{"compound": "bare (110)-oriented tungsten surface", "system": "C atom (in C6H5S; bonded to H and 2 C, and to W of the surface; C-C 1.44 to 1.47 Å, C-surface W 2.20 Å; one of 2 alike) of reacted PhSH (split into C6H5S (on W) and H (on W)), coverage 0.88 per nm²", "method": "r2SCAN ΔSCF on r2SCAN+rVV10 geometries", "remark": "not checked against measurements; other products may be lower", "core-level C 1s binding-energy shift (relative to C bonded to H and 2 C in gaseous PhSH, 1.39 and 1.39 Å from its heavy neighbours, after adding the adsorbate-free surface's work function) [eV]": -1.51, "initial-state part of the C 1s shift (relative to C bonded to H and 2 C in gaseous PhSH, 1.39 and 1.39 Å from its heavy neighbours, after adding the adsorbate-free surface's work function) [eV]": 1.21, "final-state (screening) part of the C 1s shift (relative to C bonded to H and 2 C in gaseous PhSH, 1.39 and 1.39 Å from its heavy neighbours, after adding the adsorbate-free surface's work function) [eV]": -2.72}
{"compound": "IGZO (InGaZnO4)", "space_group": "P2/m", "system": "Cr_Ga, Ga and Zn ordered in rows, charge 0, spin 3/2, about Cs symmetry, nucleus: Ga with 5 O at 1.86 to 2.20 Å, 3.36 Å from the atom with the most spin, mean of 2 alike", "method": "DD-PBE0 on HSE06 geometries", "⁶⁹Ga quadrupolar coupling constant CQ [MHz]": 13.8, "local spin population from Voronoi analysis [electrons]": 0.007}
{"compound": "elementary step Al(C2H5)2Cl* + * → Al(C2H5)2* + Cl* on RuAl(100) with Al termination", "method": "rev-vdW-DF2", "remark": "this method puts whole depositions too far uphill", "reaction energy with each species adsorbed separately [eV]": 0.55}
{"compound": "gas-phase dissociative electron attachment e⁻ + ZnMe2(NMe3) → ZnMe(NMe3)⁻ (as loosely held pieces) + CH3", "method": "r2SCAN-D4//ωB97X-D3(BJ)", "remark": "not checked against measurements", "thermodynamic threshold energy at 0 K [eV]": 2.46}
{"compound": "(Ca, Ti)-codoped w-GaN with Ca on 8.33% and Ti on 8.33% of cation sites", "system": "stress-free, one quasi-random Ga40Ca4Ti4N48 cell", "method": "r2SCAN+rVV10", "crystallographic density [g/cm3]": 5.581, "effective polar phonon frequency for E ⊥ c [cm^-1]": 529, "effective polar phonon frequency along c [cm^-1]": 470}
{"compound": "perovskite-phase BaTiO3 with Zr occupying 6 of the Ti sites in 8 formula units", "system": "one quasi-random cell, stress-free, space group Cmc21", "method": "LDA", "remark": "not checked against measurements", "theoretical band gap Eg [eV]": 2.8}
{"compound": "amorphous HfO2 with 6.7 OH/nm²", "system": "band of the bend of OH bonded to two Hf (the 2nd highest in wavenumber of 5 such; 2 modes per cell), 1.2 nm² cell", "method": "rev-vdW-DF2", "remark": "such values missed their lab check in r2SCAN+rVV10; one small patch, and a learned potential made the glass", "intensity-weighted mean harmonic frequency [cm^-1]": 938}
{"compound": "α-quartz silica", "space_group": "P3221", "system": "F_i, charge 0, spin 1/2, about C1 symmetry, nucleus: O with 2 Si at 1.61 to 1.62 Å, 2.21 Å from the atom with the most spin", "method": "HSE06", "¹⁷O A-tensor eigenvalue of smallest magnitude [MHz]": -49.1, "oxygen-17 hyperfine interaction tensor eigenvalue with the middle absolute value [MHz]": -49.6, "¹⁷O A-tensor eigenvalue of largest magnitude [MHz]": -121, "core correction A1c to the ¹⁷O Fermi-contact hyperfine coupling [MHz]": 18.5}
{"compound": "gas-phase electron-impact dissociative ionization e + AlOBr → AlBr⁺ + O + 2e", "method": "B2GP-PLYP-D3(BJ)//ωB97X-D3(BJ)", "remark": "not checked against measurements", "thermodynamic threshold energy at 0 K [eV]": 13.35}
{"compound": "an O vacancy with added NH near the interface of amorphous SiO2 on amorphous InGaZnO4 (model 2)", "system": "1.3 Å into the amorphous InGaZnO4 from interface 2", "method": "r²SCAN", "remark": "one site in one model; a metastable level in HSE06; the glass itself may hold the carrier; includes a wider rearrangement of the stack; its depth differs with its charge; the same calculation in HSE06 missed its lab check", "(+2/+1) charge transition level above the VBM of amorphous InGaZnO4 [eV]": 0.65}
{"compound": "polar orthorhombic (Pca21) ZrO2 with N on 3.12% of the anion sites and compensating vacancies on 1.56% of the O sites", "system": "(111) film at -2% biaxial strain, Zr32O61N2 cell, single domain, axis 1 the long one and 3 along the polarization as counted from fluorite", "method": "r²SCAN", "remark": "not checked against measurements", "C11 [GPa]": 400, "C22 [GPa]": 404, "C33 [GPa]": 400, "C23 [GPa]": 142, "C13 [GPa]": 130, "C12 [GPa]": 167}
{"compound": "transition state in the aqueous cleavage of the Si-O bond of Si(CH3)3-OSi(OH)3 (a cluster model of a silylated oxide or low-k film) by H2F3⁻", "system": "3 further explicit waters, etchant at 1 mol/L, direct path with no adduct; at this point: Si-F forms, Si-O breaks and 2 H transfers", "method": "ωB97M-V/SMD//B3LYP-D4", "Wiberg bond index of the Si–O bond to the leaving group": 0.44, "intrinsic atomic orbital partial charge on the central silicon atom [e]": 1.52, "net atomic charge of the leaving O from IAO population analysis [e]": -0.91, "WBI(Si–F, forming)": 0.22}